Simulation summary

InRh5La2B2 (No. 127) by r²SCAN => plasma frequency 4.17 eV, rms Fermi velocity 5.34 ×10⁵ m/s, resistivity times mean free path 15.8 ×10⁻¹⁶ Ω m², lowest plasma frequency 3.69 eV, highest plasma frequency 4.99 eV, resistivity times mean free path along best axis 10.1 ×10⁻¹⁶ Ω m²
Cu4Y3Ge2 (No. 189) by r²SCAN => plasma frequency 3.83 eV, rms Fermi velocity 4.72 ×10⁵ m/s, resistivity times mean free path 16.6 ×10⁻¹⁶ Ω m², lowest plasma frequency 3.53 eV, highest plasma frequency 4.37 eV, resistivity times mean free path along best axis 11.6 ×10⁻¹⁶ Ω m²
IrZr4Si (No. 124) by r²SCAN => plasma frequency 2.55 eV, rms Fermi velocity 2.14 ×10⁵ m/s, resistivity times mean free path 17.9 ×10⁻¹⁶ Ω m², lowest plasma frequency 2.37 eV, highest plasma frequency 2.87 eV, resistivity times mean free path along best axis 14.6 ×10⁻¹⁶ Ω m²
InRhMg3 (No. 12) by r²SCAN => plasma frequency 4.14 eV, rms Fermi velocity 5.59 ×10⁵ m/s, resistivity times mean free path 17.3 ×10⁻¹⁶ Ω m², lowest plasma frequency 3.50 eV, highest plasma frequency 4.65 eV, resistivity times mean free path along best axis 13.9 ×10⁻¹⁶ Ω m²
Ni3LaB (No. 74) by r²SCAN => plasma frequency 2.09 eV, rms Fermi velocity 2.18 ×10⁵ m/s, resistivity times mean free path 27.4 ×10⁻¹⁶ Ω m², lowest plasma frequency 1.86 eV, highest plasma frequency 2.38 eV, resistivity times mean free path along best axis 22.2 ×10⁻¹⁶ Ω m²
Al3Pd2Sc (No. 191) by r²SCAN => plasma frequency 5.08 eV, rms Fermi velocity 6.58 ×10⁵ m/s, resistivity times mean free path 13.7 ×10⁻¹⁶ Ω m², lowest plasma frequency 4.78 eV, highest plasma frequency 5.62 eV, resistivity times mean free path along best axis 12.2 ×10⁻¹⁶ Ω m²
Zn3Pt2Sr2 (No. 12) by r²SCAN => plasma frequency 4.16 eV, rms Fermi velocity 6.02 ×10⁵ m/s, resistivity times mean free path 18.1 ×10⁻¹⁶ Ω m², lowest plasma frequency 3.21 eV, highest plasma frequency 4.69 eV, resistivity times mean free path along best axis 15.5 ×10⁻¹⁶ Ω m²
CrMoC (No. 14) by r²SCAN => plasma frequency 2.31 eV, rms Fermi velocity 1.93 ×10⁵ m/s, resistivity times mean free path 19.0 ×10⁻¹⁶ Ω m², lowest plasma frequency 1.84 eV, highest plasma frequency 2.62 eV, resistivity times mean free path along best axis 15.6 ×10⁻¹⁶ Ω m²
IrRh4Cr (No. 65) by r²SCAN => plasma frequency 6.65 eV, rms Fermi velocity 5.24 ×10⁵ m/s, resistivity times mean free path 6.26 ×10⁻¹⁶ Ω m², lowest plasma frequency 5.83 eV, highest plasma frequency 7.09 eV, resistivity times mean free path along best axis 5.62 ×10⁻¹⁶ Ω m²
InBa2TeS5 (No. 36) by r2SCAN+rVV10 => plasma frequency 1.85 eV, rms Fermi velocity 7.53 ×10⁵ m/s, resistivity times mean free path 108 ×10⁻¹⁶ Ω m², lowest plasma frequency 0.05 eV, highest plasma frequency 3.21 eV, resistivity times mean free path along best axis 36.1 ×10⁻¹⁶ Ω m²
GdRuGe (Pnma) by r²SCAN => plasma frequency 2.82 eV, rms Fermi velocity 3.11 ×10⁵ m/s, resistivity times mean free path 20.9 ×10⁻¹⁶ Ω m², lowest plasma frequency 1.84 eV, highest plasma frequency 3.34 eV, resistivity times mean free path along best axis 15.0 ×10⁻¹⁶ Ω m²
Cu2TiV3(PO4)6 (P1) by r2SCAN+U => plasma frequency 0.24 eV, rms Fermi velocity 0.47 ×10⁵ m/s, resistivity times mean free path 444 ×10⁻¹⁶ Ω m², lowest plasma frequency 0.12 eV, highest plasma frequency 0.36 eV, resistivity times mean free path along best axis 239 ×10⁻¹⁶ Ω m²
Gd3Al2 (P42/mnm) by r²SCAN => plasma frequency 1.86 eV, rms Fermi velocity 2.58 ×10⁵ m/s, resistivity times mean free path 40.0 ×10⁻¹⁶ Ω m², lowest plasma frequency 1.62 eV, highest plasma frequency 2.27 eV, resistivity times mean free path along best axis 30.5 ×10⁻¹⁶ Ω m²
Ga4Pd3NiSr2 (No. 115) by r²SCAN => plasma frequency 4.87 eV, rms Fermi velocity 5.94 ×10⁵ m/s, resistivity times mean free path 12.8 ×10⁻¹⁶ Ω m², lowest plasma frequency 3.58 eV, highest plasma frequency 5.41 eV, resistivity times mean free path along best axis 10.2 ×10⁻¹⁶ Ω m²
NbIr6Zn5 (Cmmm) by r²SCAN => plasma frequency 5.06 eV, rms Fermi velocity 6.46 ×10⁵ m/s, resistivity times mean free path 13.1 ×10⁻¹⁶ Ω m², lowest plasma frequency 4.61 eV, highest plasma frequency 5.61 eV, resistivity times mean free path along best axis 11.1 ×10⁻¹⁶ Ω m²
BiGa2In9 (No. 123) by r²SCAN => plasma frequency 7.60 eV, rms Fermi velocity 10.8 ×10⁵ m/s, resistivity times mean free path 10.1 ×10⁻¹⁶ Ω m², lowest plasma frequency 7.43 eV, highest plasma frequency 7.68 eV, resistivity times mean free path along best axis 9.68 ×10⁻¹⁶ Ω m²
AlAu2BaGe (No. 129) by r²SCAN => plasma frequency 4.52 eV, rms Fermi velocity 6.37 ×10⁵ m/s, resistivity times mean free path 16.3 ×10⁻¹⁶ Ω m², lowest plasma frequency 4.16 eV, highest plasma frequency 4.69 eV, resistivity times mean free path along best axis 14.3 ×10⁻¹⁶ Ω m²
ErFe2B2 (I4/mmm) by r²SCAN => plasma frequency 4.25 eV, rms Fermi velocity 5.19 ×10⁵ m/s, resistivity times mean free path 15.3 ×10⁻¹⁶ Ω m², lowest plasma frequency 3.86 eV, highest plasma frequency 4.94 eV, resistivity times mean free path along best axis 13.1 ×10⁻¹⁶ Ω m²
GaAuY (No. 62) by r²SCAN => plasma frequency 4.00 eV, rms Fermi velocity 5.70 ×10⁵ m/s, resistivity times mean free path 18.6 ×10⁻¹⁶ Ω m², lowest plasma frequency 3.71 eV, highest plasma frequency 4.51 eV, resistivity times mean free path along best axis 15.0 ×10⁻¹⁶ Ω m²
IrAg3Br8 (No. 166) by r2SCAN+rVV10 => plasma frequency 1.84 eV, rms Fermi velocity 2.04 ×10⁵ m/s, resistivity times mean free path 30.5 ×10⁻¹⁶ Ω m², lowest plasma frequency 1.68 eV, highest plasma frequency 1.92 eV, resistivity times mean free path along best axis 28.0 ×10⁻¹⁶ Ω m²
PtNb3N (No. 63) by r²SCAN => plasma frequency 3.19 eV, rms Fermi velocity 2.89 ×10⁵ m/s, resistivity times mean free path 15.3 ×10⁻¹⁶ Ω m², lowest plasma frequency 2.71 eV, highest plasma frequency 3.68 eV, resistivity times mean free path along best axis 11.9 ×10⁻¹⁶ Ω m²
Ti3SbS8 (R-3m) by r2SCAN+rVV10 => plasma frequency 1.59 eV, rms Fermi velocity 2.86 ×10⁵ m/s, resistivity times mean free path 59.4 ×10⁻¹⁶ Ω m², lowest plasma frequency 0.21 eV, highest plasma frequency 1.95 eV, resistivity times mean free path along best axis 40.0 ×10⁻¹⁶ Ω m²
Zr3Ag2Ga4 (C2/m) by r²SCAN => plasma frequency 3.31 eV, rms Fermi velocity 4.19 ×10⁵ m/s, resistivity times mean free path 19.9 ×10⁻¹⁶ Ω m², lowest plasma frequency 2.69 eV, highest plasma frequency 4.26 eV, resistivity times mean free path along best axis 13.8 ×10⁻¹⁶ Ω m²
NbTi2Se6 (No. 12) by r2SCAN+rVV10 => plasma frequency 2.93 eV, rms Fermi velocity 4.39 ×10⁵ m/s, resistivity times mean free path 26.1 ×10⁻¹⁶ Ω m², lowest plasma frequency 0.98 eV, highest plasma frequency 3.57 eV, resistivity times mean free path along best axis 17.8 ×10⁻¹⁶ Ω m²